Task: estimate the AM05 result for Mg3Zn3Se4Te2 in P3m1.
Answer: hole conductivity effective mass (directional harmonic mean) 0.309 m0

Task: estimate the DFT (r2SCAN) result for LaInGe₂O₇ in C2/m (remark: doubtful).
Answer: hole conductivity effective mass (directional harmonic mean) 2.608 m0

Q: What does mBEEF give for InSbF₆ in R3̄?
A: The hole conductivity effective mass (directional harmonic mean) is 3.766 m0.

Q: What does GLLB-SC give for AlWO₄ in C2/m ((100)-plane biaxial strain: +3%) (remark: doubtful)?
A: The hole conductivity effective mass (directional harmonic mean) is 5.671 m0.

Q: What does DFT (r2SCAN) give for NaHCl₂ in Pnnm (+3% [010] uniaxial strain)?
A: The hole conductivity effective mass (directional harmonic mean) is 1.364 m0, the energy difference ΔE with respect to the unstrained lattice is 1.386 meV/atom and the uniaxial normal stress (compression negative) is 0.719 GPa.

Q: What does OFR2 give for Al₃BP₃Sb in Amm2?
A: The hole conductivity effective mass (directional harmonic mean) is 0.286 m0.

Task: estimate the DFT-PBEsol result for ordered Mg₀.₄Zn₀.₆S in Imm2.
Answer: hole conductivity effective mass (directional harmonic mean) 0.512 m0

Task: estimate the rVV10 result for C8H2F4Se4 in C2/m (at 4.5 GPa) (remark: doubtful).
Answer: hole conductivity effective mass (directional harmonic mean) 2.582 m0

Q: What does DFT (LDA) give for Zn₂PN₃ in Cmce?
A: The hole conductivity effective mass (directional harmonic mean) is 1.178 m0.

Task: estimate the revTPSS result for Ge2TeS3 in C2 (+1% uniaxial strain along [010]) (remark: doubtful).
Answer: hole conductivity effective mass (directional harmonic mean) 0.738 m0

Task: estimate the DFT (r2SCAN) result for Ba₁₀N₄SeS₃ in P1.
Answer: hole conductivity effective mass (directional harmonic mean) 2.938 m0, shear modulus (VRH average) 13.32 GPa, E_VRH 35.11 GPa, polycrystalline Poisson's ratio ν (Hill average) 0.317 and aggregate compressional wave velocity VP 3.233 km/s

Task: estimate the DFT-PBEsol result for PtNiLi₄Se₄ in Cm (remark: doubtful: the gap is so narrow that the bands may be inverted).
Answer: hole conductivity effective mass (directional harmonic mean) 0.604 m0

Task: estimate the TASK result for Cu₂Na₄PSb in Amm2 (remark: doubtful).
Answer: hole conductivity effective mass (directional harmonic mean) 0.745 m0

Q: What does HLE17 give for silver indium selenide (AgInSe₂) in P4₂/m?
A: The hole conductivity effective mass (directional harmonic mean) is 1.621 m0.

Task: estimate the SOGGA11 result for TaRb₂FrTe₄ in I4̄2m.
Answer: hole conductivity effective mass (directional harmonic mean) 1.967 m0

Task: estimate the rev-vdW-DF2 result for carbon tetrabromide (CBr₄) in Fdd2.
Answer: hole conductivity effective mass (directional harmonic mean) 2.538 m0

Q: What does MVS give for tristrontium tungstate (Sr₃WO₆) in C2/m (+2% biaxial (010) strain at constant perpendicular cell length)?
A: The hole conductivity effective mass (directional harmonic mean) is 2.613 m0.

Q: What does HSE06+D3 give for monoclinic benzene (C₆H₆) in P2₁/c ((001)-plane biaxial strain: -1.5%) (remark: doubtful)?
A: The hole conductivity effective mass (directional harmonic mean) is 2.387 m0.

Task: estimate the r2SCAN+D3(BJ) result for C₇H₅IO₂ in P2₁ (at a pressure of 1.5 GPa) (remark: doubtful).
Answer: hole conductivity effective mass (directional harmonic mean) 1.446 m0

Q: What does hybrid DFT (HSE06) give for elpasolite InNaCs₂Br₆ (remark: doubtful)?
A: The hole conductivity effective mass (directional harmonic mean) is 1.332 m0.

Task: estimate the mTASK result for IrSnTe in P21/c.
Answer: hole conductivity effective mass (directional harmonic mean) 0.247 m0 and median optical excitation energy 3.407 eV

Task: estimate the optB88-vdW result for CuAgPb₂S₂F₂ in P4̄m2.
Answer: hole conductivity effective mass (directional harmonic mean) 0.872 m0

Task: estimate the AM05 result for K5AgO2Po in P4/mmm.
Answer: hole conductivity effective mass (directional harmonic mean) 1.609 m0

Q: What does DFT-PBEsol give for SrBaGeAs₂ in P2₁ (+1.5% biaxial (001) strain at constant perpendicular cell length)?
A: The hole conductivity effective mass (directional harmonic mean) is 0.685 m0, the energy difference ΔE with respect to the unstrained lattice is 3.605 meV/atom and the average of the two in-plane principal stresses (tension taken as positive) is 1.351 GPa.